dissociation of adsorbed AlH(Me-amd) into adsorbed AlH and adsorbed Me-amd on Ru(0001), Me-amd: N,N'-dimethylacetamidinate by optB88-vdW//rev-vdW-DF2 (remark: this method puts whole depositions too far uphill) => reaction energy E_rxn, non-interacting separate adsorbates 0.41 eV
Mo(110) (clean surface), reaction Mo(cht)(CO)3 → Mo(cht)(CO)2* + CO* (Mo(cht)(CO)3 = tricarbonyl(cycloheptatriene)molybdenum) at a full inhibitor layer of pyridine (bound by pyridine → C5H4N* + ½ H2; 4.6 per nm²), less one molecule per cell,, 1.54 nm² supercell by optB88-vdW//r2SCAN+rVV10 (remark: not checked against measurements; a spectator ligand has slipped on or left its metal; the inhibitors move aside, over an unknown barrier) => final-state energy with products adsorbed, relative to reactants at infinite separation -1.48 eV